Calculated properties

Crystal; Case; Functional; Remark; dNN of B [Å]; B coordination number
one additional B atom incorporated in an amorphous Al₆₀Ti₄₀ matrix; ensemble mean over cells, highest-energy saddle on the easiest percolating route; r²SCAN; a learned potential made the glass; 2.07; 5.3